{"formula": "Ge₄Se₃S", "sg": "R3m", "xc": "r2SCAN+rVV10", "bulk modulus [GPa]": 40}
{"formula": "CsYHf₂O₆", "sg": "P2/m", "xc": "r2SCAN0", "formation energy [eV per atom]": -3.5}
{"formula": "MgSc₂ZrN₄", "sg": "P4/mmm", "case": "spin-orbit: if heavy", "xc": "phonons alone in r2SCAN, at 300 K", "phonon-limited resistivity at 300 K [μΩ cm]": 121.20, "mean free path of electrons at 300 K in r2SCAN, with any correction for spin-orbit coupling [nm]": 7.2}
{"formula": "BeAl₂Te₄", "sg": "Amm2", "xc": "r2SCAN+rVV10", "formation energy [eV per atom]": -0.4}
{"formula": "Ca6CBi2", "sg": "P4/mmm", "xc": "DFT-r2SCAN", "volume [Å³ per atom]": 29}
{"formula": "magnesium silicon nitride", "sg": "P4₁2₁2", "xc": "DFT-r2SCAN", "formation energy [eV per atom]": -1.3}
{"formula": "RbNaSn₂Sb₂", "sg": "P3m1", "case": "temperature: 600, bands: hse06, carriers: electrons, doping: 19", "xc": "AMSET without the carriers' screening of phonons (r2SCAN's bands fitted to HSE06's, with spin-orbit coupling)", "mobility of electrons at 600 K by AMSET [cm²/(V s)]": 107, "mobility of electrons at 600 K by AMSET along the second-best axis [cm²/(V s)]": 132, "share of polar phonons in the pure crystal's scattering of electrons at 600 K [%]": 88, "rate at which polar phonons scatter electrons in the pure crystal at 600 K [per ps]": 54.9, "mobility with 10¹⁹ electrons per cm³ at 600 K by AMSET [cm²/(V s)]": 91, "conductivity with 10¹⁹ electrons per cm³ at 600 K by AMSET [S/cm]": 147}
{"formula": "Mg3As2Te2Se4", "sg": "R-3m", "case": "temperature: 600, bands: hse06, carriers: electrons, doping: 19", "xc": "strained cells' stresses (r2SCAN+rVV10)", "longitudinal modulus, as AMSET was given it [GPa]": 79}
{"formula": "BiSc₃Se₆", "sg": "C2/m", "xc": "DFT-HSE06", "calculated least direct gap [eV]": 2.53, "calculated band gap with spin-orbit coupling [eV]": 1.56, "density [g/cm³]": 5.11}
{"formula": "RbSr₁₀SnSb₉", "sg": "Cc", "xc": "r2SCAN+rVV10", "shear modulus [GPa]": 22, "Young's modulus [GPa]": 55}
{"formula": "Bi₅Pd₂Ge₃Sb₅O₃₀", "sg": "C2", "xc": "r2SCAN+rVV10 with the gap of HSE06, with independent particles", "film's extinction coefficient k at 193 nm": 1.17, "film's refractive index n at 193 nm": 2.19}
{"formula": "Li6Hf2Zr5TiNi8In6Pb2", "sg": "R3m", "xc": "DFT-HSE06", "formation energy [eV per atom]": -0.4}